Computed values

At the r2SCAN+D3(BJ) level, triclinic ordered MoSe1.5Te0.5 in P-1 shows a volume per atom of 22.4 A^3/atom. At the HSE06 level, a sheet of Sn2PtS5Se (remark: doubtful) shows an ionization energy of 6.87 eV. At the PBEsol+SOC level, a (110) slab of tetragonal intermetallic TiAu3Zn2 in P4/mmm (4.3 Å film) shows a net magnetization of 0.22 Bohr magnetons per atom. According to HSE12+SOC, a (0001) slab of rhombohedral tungsten telluride (W3Te4) in R-3 (7.8 Å film) has a conduction band minimum below the vacuum level of 4.43 eV. According to r²SCAN, orthorhombic Co2WSiGe in Cmcm has a formation energy per atom of 0.18 eV per atom. At the RS-DDH level, orthorhombic potassium copper sulfide (KCuS) in Pnma shows a computed largest Eg near the Fermi energy of 3.974 eV and a computed energy of the lowest unoccupied state relative to the highest occupied state of 3.974 eV. According to r²SCAN, orthorhombic Ca2MgAsBi in Cmc21 has a conduction-band effective mass of 0.34 mₑ. At the PBEsol level, neutral antisite strontium on the tin sublattice (Sr_Sn) in monoclinic strontium tin oxide (Sr6Sn2O) in P21/c (36-atom cell) (remark: doubtful: the moment doesn't fit the electron count, so bands are partly filled on this k-mesh) shows a total spin magnetic moment of the cell of 2.984 μB and a highest spin moment of any atom of 0.414 μB. At the PBEsol level, a sheet of Bi2Sb2S3Te3 shows a conduction band minimum below the vacuum level of 4.68 eV. According to r2SCAN+SOC, tetragonal tantalum cobalt silicide (Ta4CoSi) in I422 has a density of states N(E) averaged over approximately EF ± 0.4 eV of 0.781 states/eV per atom. According to HSEsol, a (010) slab of monoclinic magnesium vanadium oxide (Mg5VO6) in C2/m (9.0 Å film) has a computed band-gap energy of 0.00 eV. At the PBEsol level, Sr substituting for Ca in CaAgZn4 in F-43m (1 in 4) shows a density of states N(E) averaged over approximately EF ± 0.4 eV of 0.391 states/eV per atom. At the PBEsol level, the (11-20) surface of CoMoP2 in P63/mmc (8.2 Å film) shows a surface energy of 2.56 J/m2. According to PBEsol+U+SOC, cubic CmO2 in Fm-3m has a highest spin moment of any atom of 6.164 μB and a magnitude of the largest atomic orbital magnetic moment of 0.329 μB. At the r²SCAN level, a neutral Mo-on-Ti antisite in Ti2MoCu in Fm-3m (32-atom cell, from the pure elements) shows a defect formation energy of 0.79 eV. At the SevenNet-l3i5+D3(BJ) (machine-learned potential) level, monoclinic KZrSe2F in P21/m shows a lowest optical phonon frequency at Γ (imaginary shown as negative) of 30.50 1/cm.